crystal	space group	functional	shear modulus G [GPa]	elastic modulus [GPa]	Poisson ratio	ρ [g/cm³]	bulk modulus B [GPa]	elastic anisotropy (universal index)
C7H5O2Cl	P21, no. 4	r2SCAN+rVV10	5.4	14.3	0.33	1.69	13.2	3.4
Cu2 Ge1 Hg1 Se2 Te2	Fmm2, no. 42	r2SCAN+rVV10	22.1	58.9	0.33	6.62	59.2	0.89